solid Ru(C17H29)(CO)2H (C17H29 has SMILES CC(C)c1c[c-](C(C)C)c(C(C)C)c1C(C)C), molecular crystal, space group C2/c, 4 formula units per primitive cell, an ordered model of a disordered crystal by rev-vdW-DF2 (remark: this method missed its lab check on differences between like compounds) → change in zero-point vibrational energy (ZPVE) upon sublimation -3.3 kJ/mol
sublimation Al2(C7H17N2O)2(Me)4(s) → Al2(C7H17N2O)2(Me)4(g) (C7H17N2O has SMILES CN(C)CC([O-])CN(C)C), molecular crystal, space group P-1, 1 formula unit per primitive cell, hypothetical packing copied from the In analogue, an ordered model of a disordered crystal by rev-vdW-DF2 (remark: this method missed its lab check on differences between like compounds) → change in zero-point vibrational energy (ZPVE) upon sublimation -2.0 kJ/mol